Task: estimate the DFT (r2SCAN) result for Nb3SnC (niobium tin carbide) in Cmcm, orthorhombic (+3% biaxial strain in the (100) plane, other dimensions held) (remark: doubtful).
Answer: density of states within about 0.2 eV of the Fermi level 0.689 states/eV per atom and energy relative to the unstrained cell 32.37 meV/atom

Task: estimate the DFT (r2SCAN) result for niobium monoxide (NbO) in Pm-3m, cubic (+0.75% uniaxial strain along [111]).
Answer: density of states within about 0.2 eV of the Fermi level 0.335 states/eV per atom, energy relative to the unstrained cell 0.621 meV/atom and uniaxial stress, positive in tension 2.320 GPa

Task: estimate the r²SCAN+rVV10 result for NiTe2 in Cmcm.
Answer: density of states within about 0.2 eV of the Fermi level 0.501 states/eV per atom and energy relative to the R-3m structure 14.87 meV/atom

Task: estimate the WC result for MgSn2Sb2 (magnesium tin antimonide) in Cmc2_1, orthorhombic.
Answer: density of states within about 0.2 eV of the Fermi level 0.297 states/eV per atom

Q: What does SOGGA give for VAu3 intermetallic in Pm-3m, cubic (on the lattice of VPt3)?
A: The density of states within about 0.2 eV of the Fermi level is 0.870 states/eV per atom, the mean Fermi velocity is 2.598 10⁵ m/s, the spin polarisation near the Fermi level is 26.45 %, the elastic constant C12 is 322.5 GPa, the elastic constant C44 is 79.89 GPa and the largest spin moment on one atom is 2.402 μB.

Task: estimate the HSE03 result for CoPd5C2 (cobalt palladium carbide) in C2, monoclinic.
Answer: density of states within about 0.2 eV of the Fermi level 0.368 states/eV per atom

Q: What does DFT (r2SCAN) give for In2PbFeCl6 (indium lead iron chloride) in R-3, rhombohedral?
A: The density of states within about 0.2 eV of the Fermi level is 0.534 states/eV per atom, the spin polarisation near the Fermi level is -100 % and the largest spin moment on one atom is 3.584 μB.

Task: estimate the DFT (r2SCAN) result for FeSi in P21/c (-0.8% uniaxial strain along [100]).
Answer: density of states within about 0.2 eV of the Fermi level 0.482 states/eV per atom, spin polarisation near the Fermi level -79.26 %, largest spin moment on one atom 1.117 μB, energy relative to the unstrained cell 0.854 meV/atom and uniaxial stress, positive in tension -3.212 GPa

Q: What does hybrid DFT (HSE06) give for Ni4Co2AuIn3 intermetallic in Pm, monoclinic (+1.5% biaxial strain in the (001) plane, other dimensions held)?
A: The density of states within about 0.2 eV of the Fermi level is 0.354 states/eV per atom, the spin polarisation near the Fermi level is -17.68 % and the largest spin moment on one atom is 2.221 μB.

Task: estimate the DFT (r2SCAN) result for Mg2InAl2 in P2/m (remark: doubtful).
Answer: density of states within about 0.2 eV of the Fermi level 0.351 states/eV per atom

Q: What does mBEEF give for Y2ZrC3 in P-3m1?
A: The density of states within about 0.2 eV of the Fermi level is 0.594 states/eV per atom.

Task: estimate the TM result for Sr2ZrPt3Sb4 (strontium zirconium platinum antimonide) in P-4m2, tetragonal (-1.2% biaxial strain in the (001) plane).
Answer: density of states within about 0.2 eV of the Fermi level 0.453 states/eV per atom, energy relative to the unstrained cell 2.154 meV/atom and mean in-plane stress, positive in tension -1.216 GPa

Q: What does vdW-DF-C09 give for BaIrRhO6 (barium iridium rhodium oxide) in P312, trigonal (at 8 GPa) (remark: doubtful: the average over energy may be far from the value at the Fermi level itself, and can even change the other way)?
A: The density of states within about 0.2 eV of the Fermi level is 0.587 states/eV per atom.

Q: What does hybrid DFT (HSE06) give for AuCuO2 (gold copper oxide) in R-3m, rhombohedral (on the lattice of YCuO2)?
A: The density of states within about 0.2 eV of the Fermi level is 0.352 states/eV per atom and the mean Fermi velocity is 4.214 10⁵ m/s.

Q: What does r²SCAN+D3(BJ) give for VMoSe4 (vanadium molybdenum selenide) in Cm, monoclinic?
A: The density of states within about 0.2 eV of the Fermi level is 0.578 states/eV per atom.

Task: estimate the DFT (r2SCAN) result for Rb2Sc2Bi2Te (rubidium scandium bismuth telluride) in I4/mmm, tetragonal.
Answer: density of states within about 0.2 eV of the Fermi level 0.259 states/eV per atom